Crystal, Functional, Result
"sulfur dopant replacing silicon at site 1 of atomic plane 1 (coordinated by 4 Si) at the interface between silicon and amorphous Ti₀.₃₃Si₀.₆₇, sample 3", "r2SCAN (VASP, relaxed)", segregation energy with respect to a bulk site -1.06 eV; electron SBH shift -0.449 eV; V_doped − V_undoped 3.24 Å3
"As for Ge in plane 5 (site 3, with 3 Ge and 1 Si as neighbours) at a contact of amorphous Ti0.50(Si,Ge)0.50 on Si0.5Ge0.5, sample 9", HSE06 + SOC, segregation energy with respect to a bulk site -0.341 eV; electron SBH shift -0.918 eV
"B impurity occupying Si site 1 in atomic plane 1 of an amorphous Ti₀.₅₀(Si,Ge)0.50 contact to Si₀.₅Ge₀.₅ (sample 1, neighbouring atoms: 1 Ti, 1 Ge and 3 Si)", HSE06 + SOC, segregation energy with respect to a bulk site -0.649 eV; electron SBH shift 0.282 eV
"P substituting for Si in plane 1 of the interface between Si₀.₅Ge₀.₅ and amorphous Ti₀.₆₂(Si,Ge)0.38 (site 4, 2 Ti and 3 Ge neighbors, sample 1)", "r2SCAN (VASP, relaxed)", segregation energy with respect to a bulk site -1.11 eV; electron SBH shift -0.181 eV; V_doped − V_undoped -0.688 Å3
"Ga in a void of the film (site 1, with 1 Ti, 3 Ge and 4 Si as neighbours) at a contact of amorphous Ti0.50(Si,Ge)0.50 on Si0.5Ge0.5, sample 14", "PET-MAD (a learned potential, unrelaxed)", segregation energy with respect to a bulk site 3.51 eV
"gallium dopant replacing silicon at site 1 of atomic plane 5 (coordinated by 4 Si) at the interface between silicon and amorphous Ti₀.₅₀Si₀.₅₀, sample 1", "HSE06 (our DFT code, unrelaxed)", segregation energy with respect to a bulk site -0.705 eV; electron SBH shift 1.07 eV
"Sb for Si in plane 3 (site 1, with 4 Si as neighbours) at a contact of amorphous Ti0.50Si0.50 on Si, sample 23", "r2SCAN (VASP, relaxed)", segregation energy with respect to a bulk site -0.309 eV; electron SBH shift -0.331 eV; V_doped − V_undoped 9.79 Å3
"boron dopant replacing silicon at site 2 of atomic plane 2 (coordinated by 4 Si) at the interface between silicon and amorphous Ti₀.₅₀Si₀.₅₀, sample 10", "PET-MAD (a learned potential, unrelaxed)", segregation energy with respect to a bulk site -0.00696 eV
"In in a void of the film (site 2, with 2 Ti and 7 Si as neighbours) at a contact of amorphous Ti0.50Si0.50 on Si, sample 25", HSE06 + SOC, segregation energy with respect to a bulk site -1.19 eV; electron SBH shift 0.188 eV